According to r2SCAN molecular dynamics, the recoil ejection of In from the surface of adsorbate-free InP(110) (In atom held by 3 In-P bonds to the surface, 0.64 Å below the outermost atom, recoil direction 25° from the outward normal with random open azimuth, 1.47 nm² cell, 0 K) (remark: not checked against measurements) has an outward kinetic energy left to the In once it has escaped (estimated after a recoil of 6.631 eV) of 0.03 eV, an outward kinetic energy left to the In once it has escaped (estimated after a recoil of 7.766 eV) of 0.86 eV and an outward kinetic energy left to the In once it has escaped (estimated after a recoil of 9.499 eV) of 2.01 eV.